Computed values

Calculations on a-Si₀.₉₄Sr₀.₀₆O₀.₄₈N₀.₉₇₄ with r2SCAN (remark: a learned potential made the glass) yield a static dielectric constant of 7.98.

With r2SCAN, we obtain for Co₅₇Ta₁₈P₂₅ amorphous alloy (remark: a learned potential made the glass) a density of 10.25 g/cm³, a mean coordination of 11.5, a mean bond length of 2.546 Å and a formation energy of -0.297 eV/atom.

With r2SCAN with HSE06's shift, we obtain for amorphous Ge28Ga23Se49 (remark: a learned potential made the glass; this method failed a lab check: Tauc gap, between like materials) a theoretical Tauc gap of 0.892 eV.

With r2SCAN, we obtain for amorphous Sn38Zn34In28 oxide (remark: a learned potential made the glass) a static dielectric constant of 15.1.